- β-Si3N4(0001) with 6.0 NH2 and 6.0 NH per nm², reaction N-SiH2(NHtBu)* + H → N-SiH(NHtBu)* + H2 (hydrogen abstraction by a radical; following N-H* + SiH2(NHtBu)2 → N-SiH2(NHtBu)* + tBuNH2; the grafted Si is bonded to one NH of the surface), 1.50 nm² cell: r2SCAN+rVV10 (remark: so low a frequency is only rough) lower bound on the imaginary frequency of the transition state 179 cm-1
- amorphous Ga-Zn oxide (Ga:Zn = 2:1), O atom (bonded to 2 Ga and 1 Zn at 1.84 to 1.99 Å) (the higher in coupling of 2 such), defect-free, quenched sample 4: LAK on r2SCAN geometries (remark: such values missed their lab check; a learned potential made the glass) electric quadrupole coupling constant C_Q of the O-17 nucleus 4.82 MHz
- non-crystalline In–Ga–Zn oxide with [In]:[Ga]:[Zn] = 1:4:1, O atom (bonded to 2 Ga and 1 Zn; 2.94 Å from the defect) at interstitial H (charge +1; as a hydroxyl; nearest metals Ga at 2.3 Å, Ga at 2.6 Å, In at 2.7 Å, Zn at 3.0 Å and Ga at 3.2 Å): LAK on r2SCAN geometries (remark: such values missed their lab check; a learned potential made the glass) electric quadrupole coupling constant C_Q of the O-17 nucleus 5.82 MHz
- reaction Ti(CH3)Cl3* → Ti(CH3)Cl2* + Cl* on Al-terminated γ-TiAl(110) precovered with 8.8 H per nm², 1.37 nm² of surface per periodic cell: harmonic transition-state theory on rev-vdW-DF2 (remark: this method missed its lab check on clean surfaces' barriers; may be too fast, as any rise to the separated fragments isn't counted) log10 k_fwd (s⁻¹) at 200 °C 7.3, log10 k_fwd (s⁻¹) at 300 °C 8.3, log10 k_fwd (s⁻¹) at 400 °C 9.0, log10(s_r) at 300 °C, with s_r the reactive sticking coefficient without blocking by the layer 0.0
- Si(001)-(2×1) surface terminated with hydrogen except at the reaction site, band of the antisymmetric deformation of SiH3 bonded to Si (2 modes per cell) at the reacting site after the step SiH3Cl(g) → SiH3* + Cl* (at the two atoms of one dimer (bare Si and bare Si)), cell covering 2.4 square nanometres: DFT (PBEsol) (remark: the product may have lower forms) intensity-weighted average harmonic wavenumber 885 cm-1
- bare anatase TiO2(101), C atom (in C2H6N; bonded to 3 H and N; one of 4 alike) of the adsorbed product of the step Hf(NMe2)3* → Hf(NMe2)2* + NMe2* (earlier: Hf(NMe2)4 dissociates at its bond to NMe2), coverage 0.86 per nm²: HSE06 ΔSCF on r2SCAN+rVV10 geometries (remark: its lab check passed, but had no case like this; the product may have lower forms) C 1s core-level binding energy (CLBE, from the surface's pre-adsorption vacuum level, aligned to one measured peak) 290.58 eV
- CH3C(CH2)(CH3)N on Si-precovered (15.7 nm⁻²), Si-terminated TaSi2(10-12), 1.53 nm² of surface per periodic cell: optB88-vdW//rev-vdW-DF2 (remark: the same calculation in rev-vdW-DF2 missed its lab check on clean surfaces; the layer rearranges into a lower form than its reference; the layer has a lower arrangement that the search missed; the layer is metastable) formation energy relative to CH4(g), NH3(g) and H2(g) 1.38 eV
- single Co adatom on the Ta_0.75Ag_0.25 top layer of Ta(110): RPBE (remark: the same calculation in r2SCAN+rVV10 missed its lab check on metal adatoms; functionals disagree on its spin; the added element's arrangement is assumed) adsorption energy referenced to the isolated gas-phase atom (negative if bound) -4.098 eV
- clean Pt(111) single-crystal surface, ordered monolayer of the alkyne C14H26 (R-C≡CH → RCC* + ½ H2, R = dodecyl), areal density 5 nm⁻², 1-molecule supercell: rev-vdW-DF2 count of tail torsion angles in the gauche state 0 per cell, average number of bonds formed with the substrate 5 per molecule, average adsorbate–substrate bond length d(C–Pt) 2.07 Å
- (100) crystal face of the δ form of ZnCl2, ligand transfer Cl* + Sn(acac)2 → acac* + SnCl(acac), which hands acac to a top Zn atom (originally bonded to 4 Cl), simulation cell with a 1.82 nm² cross-section parallel to the surface: r2SCAN+rVV10 ZPE contribution to the adsorption energy of the unreacted adsorbed state 0 eV
- single Sc dopant replacing a host atom 1.8 Å under the Ir(100) surface: BEEF-vdW on rescaled rev-vdW-DF2 geometries (remark: the same calculation in rev-vdW-DF2 missed its lab check on pure metals; the real surface reconstructs, unlike this one) energy to replace one iridium atom with scandium using the elemental solids as reservoirs -2.27 eV, solute segregation energy (zero at the corresponding site 3.8 Å deep, negative where this site is more stable) -0.35 eV
- zircon-type HfSiO4, nearest-neighbor V_O–Si_Hf pair, in the q = -2 charge state: r2SCAN meta-GGA (remark: such values missed their lab check, which had only other elements; the frozen core may make Hf's shifts 10 to 20% too large) initial-state Hf 4f BE shift vs. pristine bulk (one atom, 2.9 Å from defect center) -0.90 eV, initial-state Hf 4f BE shift vs. pristine bulk (one atom, 3.7 Å from defect center) -0.97 eV
- amorphous indium zinc oxide with an atomic In:Zn ratio of 2:1, O atom (bonded to 2 In and 2 Zn; 3.17 Å from the defect) at interstitial H (charge -1; as a hydroxyl; nearest metals Zn at 2.4 Å, Zn at 2.5 Å, Zn at 2.5 Å, Zn at 2.6 Å and In at 3.0 Å): r2SCAN meta-GGA (remark: not checked against measurements; a learned potential made the glass; it may ionize in a larger cell; metals trap two of the electrons, and in HSE06 such forms are almost never as stable as charge +1; without the cell's charged background, about 0.2 eV higher per unit of positive charge; with the core hole its sign may differ) O 1s XPS binding energy shift (initial-state approximation) referenced to the mean of all O sites in the defect-free film -0.72 eV, initial-state oxygen 1s core-electron binding energy minus that of the same atom without the defect -0.19 eV
- rutile TiO2 with 1 Ce for Ti in 16 formula units, stress-free, space group Cm, the ideal rutile cell's axes a ≤ b: DFT (PBEsol) (remark: the same calculation in PBEsol on the r2SCAN+rVV10 structure missed its lab check; the rutile cell can't hold a distortion that may lower it; its symmetry isn't settled) electronic contribution to the permittivity along a 7.16, relative permittivity at optical frequencies for E ∥ b 7.16, optical permittivity ε_∞ along c 8.29
- bixbyite Sc2O3, Ta_i: r2SCAN meta-GGA closest tantalum–oxygen distance, charge state -1 2.21 Å
- uncovered (110) face of molybdenum, band of the skeletal bend at CH bonded to two C and Ru (the lower in wavenumber of 2 such; 2 modes per cell) at the reacting site after the step RuCp2 → Ru(C5H5)* + C5H5*, cell covering 1.1 square nanometres: DFT (PBEsol) (remark: such values missed their lab check in r2SCAN+rVV10; the product may have lower forms) intensity-weighted average harmonic wavenumber 565 cm-1